Formula & Space group & System & Theory & Remark & Result \\
\hline
Pb2Cd2S3Se & R-3m & - & PET-MAD-S 1.6 (machine-learned potential) & - & lowest optical phonon at the zone centre (negative if imaginary) 43.32 cm⁻¹ \\
Cu₂LaMg & Fm3̄m, no. 225 & - & PBEsol & - & lowest optical phonon at the zone centre (negative if imaginary) 58.94 cm⁻¹ \\
Ga₃In₂P₃As₂ & R3m, no. 160 & +1.5% biaxial strain in the (11-20) plane & r²SCAN & - & lowest optical phonon at the zone centre (negative if imaginary) 40.34 cm⁻¹ \\
BeHgZnS3 & Imm2 & -0.75% biaxial strain in the (100) plane & r²SCAN+D4 & - & lowest optical phonon at the zone centre (negative if imaginary) 32.00 cm⁻¹; mean electronic relative permittivity 6.250; long-wavelength refractive index (mean over directions) 2.500 \\
Sr₃BaH₄P₄ & Imm2, no. 44 & - & HSE06 & - & lowest optical phonon at the zone centre (negative if imaginary) -317.8 cm⁻¹ \\
PtNi & R-3m & +0.5% biaxial strain in the (11-20) plane & MEAM (force field) & - & lowest optical phonon at the zone centre (negative if imaginary) 134.9 cm⁻¹ \\
Zn₂PdBaSi & I4mm, no. 107 & +1.5% shear strain between [110] and [001] & SevenNet-l3i5 (machine-learned potential) & - & lowest optical phonon at the zone centre (negative if imaginary) 63.03 cm⁻¹ \\
1T-SnSe₂ & - & - & PET-OMat-S+D3(BJ) (machine-learned potential) & - & lowest optical phonon at the zone centre (negative if imaginary) 118.5 cm⁻¹ \\
SnGeO2 & P4/nmm & +1% uniaxial strain along [100] & rev-vdW-DF2 & - & lowest optical phonon at the zone centre (negative if imaginary) -34.64 cm⁻¹ \\
AlGa₂In₂Sb₅ & Imm2, no. 44 & - & PBEsol & - & lowest optical phonon at the zone centre (negative if imaginary) 37.64 cm⁻¹ \\
AgInI4 & I-4 & - & PBEsol+D3 & - & lowest optical phonon at the zone centre (negative if imaginary) 37.35 cm⁻¹ \\
SnCu₂S₃ & Imm2, no. 44 & - & r²SCAN & - & lowest optical phonon at the zone centre (negative if imaginary) 65.18 cm⁻¹ \\
Y₈Si₅C & I4̄, no. 82 & +2.4% biaxial strain in the (001) plane & PBEsol & - & lowest optical phonon at the zone centre (negative if imaginary) 28.18 cm⁻¹ \\
RbPCl₃F & P1, no. 1 & - & PBEsol & - & lowest optical phonon at the zone centre (negative if imaginary) 37.61 cm⁻¹; mean electronic relative permittivity 2.661; long-wavelength refractive index (mean over directions) 1.631 \\
Nb4Mn & I4/m & +2% biaxial strain in the (001) plane & r²SCAN & - & lowest optical phonon at the zone centre (negative if imaginary) 148.9 cm⁻¹ \\
ZnMnP₂O₇ & C2, no. 5 & - & r²SCAN & - & lowest optical phonon at the zone centre (negative if imaginary) 93.32 cm⁻¹ \\
AuRb₂Cl & Cmcm, no. 63 & - & PET-OMAD-S (machine-learned potential) & - & lowest optical phonon at the zone centre (negative if imaginary) 21.39 cm⁻¹ \\
CH4 & C2/c & at 4 GPa & rVV10 & - & lowest optical phonon at the zone centre (negative if imaginary) 118.5 cm⁻¹ \\
CdNaAsO₄ & I4̄, no. 82 & on the lattice of NaZnAsO4 & r²SCAN+D4 & - & lowest optical phonon at the zone centre (negative if imaginary) 115.3 cm⁻¹; mean electronic relative permittivity 3.034; long-wavelength refractive index (mean over directions) 1.742; birefringence (extraordinary less ordinary index) 0.012 \\
Ge₂SeTe & R3m, no. 160 & - & rev-vdW-DF2 & - & lowest optical phonon at the zone centre (negative if imaginary) 48.71 cm⁻¹ \\
Cs4TlBr5 & I4 & +0.5% biaxial strain in the (001) plane & PBEsol & - & lowest optical phonon at the zone centre (negative if imaginary) 29.09 cm⁻¹; mean electronic relative permittivity 2.965; long-wavelength refractive index (mean over directions) 1.722; birefringence (extraordinary less ordinary index) -0.002 \\
Al₅N₂P₃ & R3m, no. 160 & - & PET-MAD-S 1.6 (machine-learned potential) & - & lowest optical phonon at the zone centre (negative if imaginary) 82.70 cm⁻¹ \\
Zn₂CaBaSi₂ & P3̄m1, no. 164 & on the lattice of BaCaZn2Ge2 & HSEsol & - & lowest optical phonon at the zone centre (negative if imaginary) 85.03 cm⁻¹ \\
AlPGeS & P3m1 & - & vdW-DF3-opt1 & - & lowest optical phonon at the zone centre (negative if imaginary) 78.22 cm⁻¹ \\
Zn₄CuNi₂ & I4/mmm, no. 139 & - & HSE06 & - & lowest optical phonon at the zone centre (negative if imaginary) 48.32 cm⁻¹ \\
Pb₃ZnS₃Se & R3m, no. 160 & on the lattice of SnPb3S3Se & r²SCAN & - & lowest optical phonon at the zone centre (negative if imaginary) -42.25 cm⁻¹ \\
ScRhNi2 & P4/mmm & - & LDA & doubtful & lowest optical phonon at the zone centre (negative if imaginary) 162.9 cm⁻¹ \\
Ga₃InAu₄Hf₄ & P4̄3m, no. 215 & - & HSE06 & - & lowest optical phonon at the zone centre (negative if imaginary) 85.10 cm⁻¹ \\
LaNiCuZn & R3m & - & PET-OMat-S (machine-learned potential) & - & lowest optical phonon at the zone centre (negative if imaginary) 83.38 cm⁻¹ \\
CaO2 & Immm & -0.75% biaxial strain in the (100) plane & r²SCAN & - & lowest optical phonon at the zone centre (negative if imaginary) 233.8 cm⁻¹; mean lattice thermal conductivity at 300 K 15.96 W/(m K); mean lattice thermal conductivity at 300 K with a single isotope of each element 16.13 W/(m K) \\
GaAuNi₂ & P4/mmm, no. 123 & +2.4% biaxial strain in the (001) plane & PET-OMat-S (machine-learned potential) & - & lowest optical phonon at the zone centre (negative if imaginary) 76.39 cm⁻¹ \\
ThSrBr₆ & R3̄, no. 148 & on the lattice of SrThCl6 & HSE06 & - & lowest optical phonon at the zone centre (negative if imaginary) 34.37 cm⁻¹ \\